First-principles data

We ran r2SCAN+rVV10 with HSE06 band edges on a film of Rb2PtCl6(111) on Sb2TeSe2(0001) and found that its valence band offset (Rb2PtCl6 relative to Sb2TeSe2) is -2.14 eV and its conduction band offset (Rb2PtCl6 relative to Sb2TeSe2) is 0.372 eV.